1. Co interstitial in a-Ge2As3Se5, charge state -1, averaged over the lowest-energy site in each cell: r²SCAN (remark: this method missed its lab check; a learned potential made the glass; the guest binds to a flaw of the glass in some cells) d_min(Co–X), X = any neighbouring atom 2.38 angstrom
2. an extra Co atom in borophosphosilicate glass with three B and two P to 14 Si, charge -1, mean over cells' lowest sites: r²SCAN (remark: this method missed its lab check; the glass is a bond-switching model) d_min(Co–X), X = any neighbouring atom 1.85 angstrom
3. GaN (P6_3mc, No. 186), Co on Ga's site at the threading screw (c-type) dislocation, b = [0001], line direction [0001], lowest-energy core found, one defect every 10.4 Å along the line: r²SCAN shortest interatomic distance to Co at the core in charge state 0 1.88 angstrom, Löwdin charge on Co at the dislocation core in charge state 0 0.98 e, Hirshfeld μ(Co), core site, charge state 0 1.79 Bohr magnetons, distance r from the core center, most stable site, charge state 0 1.7 angstrom, excess Voronoi volume, in the undecorated dislocation core, of the lowest-energy site for defect charge 0 7.6 %
4. Co interstitial in a-MgSiO3, charge state +1, averaged over the lowest-energy site in each cell: r²SCAN (remark: this method missed its lab check; a learned potential made the glass) d_min(Co–X), X = any neighbouring atom 1.87 angstrom